{"formula": "ordered Sr0.5Ca0.5P", "sg": "P-62m", "case": "temperature: 300, grain: 20", "xc": "DFT-r2SCAN", "lattice thermal conductivity along the c axis at room temperature (BTE, r2SCAN) [W/m·K]": 3.72}
{"formula": "LiGaGe2Te6", "sg": "Cc", "xc": "HSEsol", "formation energy [eV/atom]": -0.30}
{"formula": "Pd5Se8", "sg": "F-43m", "xc": "DFT-r2SCAN", "bandwidth of hyperbolic dispersion [eV]": 0.00, "CIELAB chroma C*ab": 5, "L* value": 78, "CIE a*": 5, "b*": 1, "minimum plasma frequency over polarization directions [eV]": 1.48}
{"formula": "CaCr4C4", "sg": "I4/m", "case": "wavelength: 555, thickness: 200", "xc": "PBEsol, from the optical spectrum", "ħω_p (Drude) [eV]": 2.28}
{"formula": "LiSc3Rh4", "sg": "R-3m", "case": "(10-10) surface", "xc": "DFT-r2SCAN", "surface formation energy [J m-2]": 1.91}
{"formula": "CsLuCdTe3", "sg": "Cmcm", "case": "(1 3 0) surface", "xc": "DFT-r2SCAN", "surface formation energy [J m-2]": 0.28}
{"formula": "Ag2In2SeS3", "sg": "C2", "xc": "ensemble Monte Carlo (on r2SCAN's valleys corrected by HSE06)", "electron ⟨v⟩ over the first 50 nm travelled at F = 100 kV/cm [10⁷ cm/s]": 3.38, "electron drift velocity at 100 kV/cm [10⁷ cm/s]": 0.93}
{"formula": "In3VO6", "sg": "Ia-3", "xc": "r2SCAN+U", "minimum optical vibrational frequency [cm⁻¹]": 97}